Simulation summary

tetragonal double perovskite Sr₂CdWO₆, start: r²SCAN, carriers: electrons; G0W0@r2SCAN, with spin-orbit coupling where it matters, averaged at 300 K, over all directions; G0W0 avg. electron mass m*: 2.203 m0
Cu₄HfTe₄ in I4̄2m, no. 121; HSEsol; calculated E_g: 2.0 eV
ScZr₂N₃ in Immm, no. 71; anisotropic Eliashberg theory in r2SCAN; superconducting transition temperature from anisotropic Eliashberg theory with the r2SCAN functional: 3.4 K
Ti3GeO8 in P-43m; r2SCAN meta-GGA; κ_L along a at room temperature (BTE, r2SCAN): 3.35 W/m-K; lattice thermal conductivity along the b axis at room temperature (BTE, r2SCAN): 3.35 W/m-K; κ_L along c at room temperature (r2SCAN-BTE): 3.35 W/m-K; phonon mean free path at 50% cumulative lattice thermal conductivity at room temperature (BTE, r2SCAN): 2.0 nm; r2SCAN-BTE orientationally averaged lattice thermal conductivity at room temperature in the isotopically pure limit: 3.36 W/m-K; four-phonon scattering fraction for heat-carrying modes at room temperature from the Boltzmann transport equation with r2SCAN: 9.2 %
Sc₂Ti₂O₇ in P1̄, no. 2; r2SCANh; V/N: 11 A^3/atom
Cd₄BeTe₅ in I4̄, no. 82, wavelength: 867; HSE06 with independent particles, at 867 nm; refractive index n at 867 nm from the HSE06 band structure (below the direct band gap): 2.72; refractive-index anisotropy Δn at 867 nm from the HSE06 electronic structure (when below the direct energy gap): 0.014
Na₂CdSnS₄ in I4̄, no. 82; r2SCAN+rVV10; V/N: 26 A^3/atom
Al₂AsP in P4̄m2, no. 115; HSE06 hybrid DFT; calculated E_g: 1.9 eV
K2NiF4-type Ba₂RuO₄ in I4/mmm, no. 139; r2SCAN meta-GGA; G: 58 GPa; Young's modulus: 149 GPa
K₂Mg₅In₃ in I4/mmm, no. 139; r2SCAN meta-GGA; V/N: 29 A^3/atom
Bi₂In₂S₅ in P3̄m1, no. 164; r2SCAN+rVV10; bulk modulus: 42 GPa
LiV₄O₁₀ in P2₁, no. 4; r2SCAN+U (remark: the magnetic order is undecided); largest site-resolved magnetic moment: 0.52 μB; net magnetization: 0.06 T; magnetic energy difference ΔE = E_other − E_FM (lowest-energy other order): 0.0 meV per magnetic atom
Y5Sb3 in P63/mcm; r2SCAN meta-GGA; density: 6.08 g cm⁻³; energy above the convex hull of competing phases: -17 meV per atom; atomization energy per atom: 4.62 eV atom⁻¹; total DOS at the Fermi energy: 0.61 per eV per atom
Sc₆N₅ in C2/m, no. 12; GGA-PBEsol; ρ(300 K): 18 μΩ-cm
GeSi₇ in P4̄3m, no. 215; r2SCAN meta-GGA; largest principal value of the r2SCAN BTE lattice thermal conductivity tensor at room temperature: 68.61 W/m-K
rhombohedral Sb2Te3 in R-3m; rev-vdW-DF2; density: 6.35 g cm⁻³; energy above the convex hull of competing phases: -31 meV per atom; total DOS at the Fermi energy: 0.00 per eV per atom; vs expt.: density 6.44 g/cm³ (tetradymite)